compound; symmetry; case; functional; remark; calculated VBM–CBM gap [eV]; experimental value
AgHg2AlSe2S2; Cm; -; evGW0@r²SCAN; -; 0.98; -
Ag2ZnSiSSe3; Cm; -0.8% biaxial strain in the (100) plane; HSE; -; 1.58; -
MoW₂RuCN; Imm2; -; DFT-LDA; -; 0.00; -
aluminum telluride; Cc; -; HSE; -; 2.17; Al2Te3 (hexagonal, P63mc): band gap 2.3 eV
Al₂S₂ClBr; Cm; -; BLYP+D3; -; 3.18; -
LiZrSe₂; P-3m1; uniaxial [0001] strain of +0.75%; GGA-PBEsol; -; 0.00; -
Ta₂Ni₄Al₅Ge; I4/mmm; -; HSE; -; 0.00; -
LaPdSn; P-62m; -; r²SCAN; -; 0.00; -
CdZn₃S₃Te; P3m1; at a pressure of 0.5 GPa; HSE; -; 1.14; -
Sr₃Ag₂Cd₂P₄; P-3m1; -; HSE; -; 0.70; -
YPb₂SbO₆; C2/m; -; HSE; -; 3.36; -
YAgSe₂; C2/m; (010) biaxial strain, ε = +1%; HSE; -; 2.63; -
BeZn₂STe₂; P6₃mc; -; HSE; -; 1.51; -
LaBiAl2O6; Imm2; -; RS-DDH+SOC; doubtful: the result may owe much to the strain of another method's geometry; 4.57; -
TaNbO₂Br₄I₂; Cm; uniaxial [001] strain of +0.8%; rVV10; -; 0.89; -
ZrNi₂B₂; I4/mmm; -; HSE12+SOC; -; 0.00; -
Sc4CNO2; I4/mmm; -; HSE; -; 0.00; -
In3GaSe2S2; R3m; at 3 GPa; r²SCAN+D3(BJ); -; 1.17; -
SrCaO₂; P-4m2; -; HSEsol; -; 3.80; -
ScMnFe₃Co; R3m; -; GGA-PBEsol; -; 0.00; -
Zr₆Ga₂FeN₃; C2/m; -; HSEsol; -; 0.00; -
ZnAlAsS; R3m; (10-10) biaxial strain, ε = +1%; HSE; -; 2.14; -
Ag2LiRhH6; Fm-3m; -; HISS; -; 3.62; -
KGeBi; R3m; cell parameters taken from KGeSb; r²SCAN50; -; 2.24; -